[MS-PBEl] La3Zn2Sn2 (space group No. 71): electronic DOS in a window of about ±0.2 eV centered on the Fermi energy = 0.789 states/eV per atom
[r2SCAN] Cu2SiS2Se (space group Imm2): m_e* = 0.33 m₀
[GAM] Ca6SbP5 (space group No. 157): m_e* = 0.35 m₀
[mBEEF] chalcopyrite CdGeAs2 (space group No. 122) (remark: doubtful: so small a gap may close between the k-points): calculated band gap E_g = 0.05 eV [experiment: band gap = 0.53 eV (chalcopyrite, 298 K)]
[PBEsol] BaCeFe2O6 (space group No. 123) (remark: doubtful): formation energy = -2.28 eV per atom
[r2SCAN] pyrite-type PbO2, -1% equibiaxial strain in (001): strain-induced change in total energy = 1.999 meV atom⁻¹, average in-plane stress (tensile positive) = -2.283 GPa
[HSE06] Mo2TiSiC4 (space group P3m1): electronic DOS in a window of about ±0.2 eV centered on the Fermi energy = 0.391 states/eV per atom
[PBEsol] MoWPt6Ge8 (space group No. 146): formation energy = -0.25 eV per atom
[PET-OMat-S (machine-learned potential)] Ni4PdAl3 (space group P4/mmm): min. optical phonon freq. at Γ (imag. as negative) = 138.1 1/cm
[r2SCAN] HgTe (space group No. 194), at 0.5 GPa (remark: doubtful: it relaxed to a cell whose proportions differ from the given one's by over 8%): electronic DOS in a window of about ±0.2 eV centered on the Fermi energy = 0.404 states/eV per atom, average v_F = 2.043 10⁵ m/s
[r²SCAN+D3(BJ)-ATM] Ge2H6O2Te (space group No. 63): min. optical phonon freq. at Γ (imag. as negative) = -53.80 1/cm, average high-frequency dielectric constant = 3.677, n_avg (long-wavelength limit, mean over directions) = 1.917
[EAM (force field)] Mo2Ni (space group No. 140), +1.6% equibiaxial strain in (001): mean atomic volume = 14.4 Å3/atom
[r2SCAN] SiSb4Se7 (space group P-3m1), on the lattice of SiSb4Te7 (remark: doubtful: the gap is so narrow that the bands may be crossed or inverted): calculated lowest direct band-gap energy E_dir = 0.707 eV
[r2SCAN] NbZn2Al (space group P4/mmm): calculated band gap E_g = 0.00 eV
[HSE06] Mo3Co2Ni (space group No. 187), using the Mo3Ru2Ni cell parameters: magnetization M = 0.59 μB per atom
[WC] MoPd4 (space group No. 166): calculated band gap E_g = 0.00 eV
[LDA] SnSe2 (space group No. 166): formation energy = -0.32 eV per atom [experiment: SnSe2 (P-3m1): formation enthalpy = -124.7 kJ/mol (298 K)]
[GW (G₀W₀@r²SCAN)] Na3SF (space group Pm-3m): calculated lowest direct band-gap energy E_dir = 5.102 eV, median of the optical transition energies = 9.011 eV
[PBEsol] CaRhIn2 (space group No. 63): mean atomic volume = 21.7 Å3/atom
[SevenNet-0 (machine-learned potential)] In2AsBi (space group No. 122): mean atomic volume = 34.6 Å3/atom
[rev-vdW-DF2] In3GaS4 (space group No. 8), -2% equibiaxial strain in (100): calculated lowest direct band-gap energy E_dir = 1.051 eV
[HSE06] MoCr4Mg (space group No. 216): K_0 = 228 GPa
[r2SCAN] HfTa2AlC3 (space group No. 160): formation energy = -0.56 eV per atom
[HSE06] TiReS4 (space group No. 164), at 1 GPa: calculated band gap E_g = 0.00 eV